First-principles data

## beta-K2SO4-type Ba2SiO4, B_Si, 1 out of 4
MS-PBEl results
net spin moment of the cell: 1 μB
largest spin moment on one atom: 0.512 μB